formula; symmetry; theory; remark; ΔHf [eV atom⁻¹]
Rb4IrO4; I4/m; r2SCAN; not the ground state; -1.3
BiSb3Te6; P21/m; MACE-MPA-0 (machine-learned potential); doubtful: it relaxed to a cell whose proportions differ from the given one's by over 8%; -0.2